DFT results

formula; space group; system; method; isotropic aggregate VP [km/s]; transverse acoustic velocity vT in polycrystalline form [km/s]; elastic Debye temperature θD [K]; experiment
HfCoSi; F-43m; -; PET-OMat-S (machine-learned potential); 4.905; 2.491; 329.1; -
L12 Pt3Ga; Pm-3m; -; SevenNet-l3i5 (machine-learned potential); 4.102; 1.854; 250.4; -
L10 CoPt; P4/mmm; -; DFT (PBE); 4.825; 2.638; 368.0; -
Sc3GaC; Pm-3m; -; DFT (PBE); 7.364; 4.646; 581.4; -
CuCo2Te4; Fd-3m; -; MACE-MPA-0 (machine-learned potential); 3.885; 2.026; 240.3; -
rock-salt SnS; Fm-3m; -; PET-MAD-S 1.6 (machine-learned potential); 4.296; 2.353; 268.0; SnS (Pnma): longitudinal speed of sound 3715 m/s (ultrasonic pulse echo), transverse speed of sound 1701 m/s, or 1.701 km/s (ultrasonic pulse echo), Debye temperature 198 K (from elastic constants, ultrasonic pulse echo)
ordered Hf0.25Zr0.75N; Pm-3m; lattice fixed to that of HfTi3N4; MACE-MPA-0 (machine-learned potential); 8.475; 4.209; 648.4; -
bct Sn; I4/mmm; started as Immm; DFT (PBEsol); 3.129; 1.361; 153.9; "Sn (I41/amd): longitudinal speed of sound 3380 m/s (293 K), transverse speed of sound 1670 m/s (298 K, rolled); Sn (phase not stated): Debye temperature 200 K (metallic tin)"